DFT results

clean TiN(100) surface after addition of 5.6 H/nm², recoil ejection of TiH from the surface, simulated at 0 K in a 0.71 nm² cell, one trajectory: TiH (4 Ti-N and 1 Ti-H bonds to the surface, Ti 2.19 Å below the highest atom) kicked as a whole along the outward normal with 8.847 eV by r2SCAN molecular dynamics → kinetic energy of the TiH along the normal (at 102.74 fs) 0.93 eV, kinetic energy of the TiH along the normal (at 131.24 fs) 0.72 eV